Calculated properties

compound & case & functional & remark & ΔE$_B$(Si 2p) referenced to the mean E$_B$ inside the Si without the defect [eV] \\
\hline
(001)Si/Si$_4$O$_5$N$_2$ structure & Si atom (bonded to 1 O at 1.62 Å, 2 N at 1.70 to 1.77 Å and 1 S at 2.12 Å; bonded to the added S; 3.6 Å into the amorphous Si4O5N2 from the interface) at an N dangling bond (backed by two Si) with S in place of the N (charge 0; 4.0 Å into the amorphous Si4O5N2 from the interface) in a stack & r2SCAN ΔSCF on HSE06 geometries & atoms' shifts narrowly missed their lab check; one small model of the interface; the frozen core made Si's shifts 12% too large in test molecules; includes this model's interface dipole & 2.92 \\